Simulation summary

Q: What does DFT-r2SCAN give for the recoil ejection of MoF3 from the surface of initially bare Mo(100), then modified (added F: 15.2 per nm²) (kick along the outward normal to the group MoF3 as a whole with ligands that it shared with its neighbours, which has 9 Mo-Mo and 3 F-Mo bonds to the surface and whose Mo lies 1.35 Å below the highest atom, 0.79 nm² cell at 0 K)?
A: The mean d_Mo-Mo to the surface prior to the kick is 2.96 Å, the mean length of its F-Mo bonds to the surface before the kick is 2.08 Å, the average intra-group Mo-F bond length before the kick is 2.09 Å, the total Bader charge of the group before recoil is -0.94 e, the net Bader charge of the kicked molybdenum atom prior to recoil is 0.89 e and the average net atomic charge (Bader) per Mo atom bonded to it before the recoil is applied is 0.39 e.